{"formula": "bare Ru(0001)", "case": "surface Ru atom (bonded to H and 9 Ru; level with the adsorbate-free surface's top heavy atom; one of 4 alike) beside the adsorbed product of the step Ru(dmbd)(CO)3 → C9H9O3Ru* + H* (Ru(dmbd)(CO)3 dissociates at a C-H bond of one of the diene's methyls; dmbd = 2,3-dimethylbutadiene), coverage 0.99 per nm²", "xc": "r2SCAN ΔSCF on r2SCAN+rVV10 geometries", "remark": "its lab check passed, but had no case like this; the product may have lower forms", "Ru 3d5/2 XPS peak position on a Fermi-referenced binding-energy scale calibrated with one measured line [eV]": 279.64, "ruthenium 3d5/2 core-electron binding energy shift (ΔCEBE) from the same level in the substrate [eV]": -0.36, "Ru 3d5/2 CLS in the initial-state approximation, relative to the substrate peak [eV]": -0.29, "Ru 3d5/2 final-state shift vs. the substrate line [eV]": -0.07}
{"formula": "RuAl(110) (clean surface)", "case": "surface Ru atom (bonded to 6 Al and 4 Ru, and to F of the adsorbate; level with the adsorbate-free surface's top heavy atom; one of 2 alike) beside reacted SiF4 (split into F3Si (on Ru) and F (on Al and Ru)), coverage 1.00 per nm²", "xc": "r2SCAN ΔSCF on r2SCAN+rVV10 geometries", "remark": "its lab check passed, but had no case like this; its calibration, in a metal, may not carry over; other products may be lower", "Ru 3d5/2 XPS peak position on a Fermi-referenced binding-energy scale calibrated with one measured line [eV]": 278.53}